Calculations on electrons in the conduction band of monoclinic AlBi₂O₆Sc (space group P2₁/c, No. 14) with r2SCAN + SOC yield a 300 K Seebeck coefficient when doped to 1e+18 carriers per cubic centimeter of -576 μV K⁻¹, a 300 K Seebeck coefficient when doped to 1e+19 carriers per cubic centimeter of -381 μV K⁻¹, a 300 K Seebeck coefficient when doped to 1e+20 carriers per cubic centimeter of -212 μV K⁻¹ and a 300 K Seebeck coefficient when doped to 1e+21 carriers per cubic centimeter of -104 μV K⁻¹.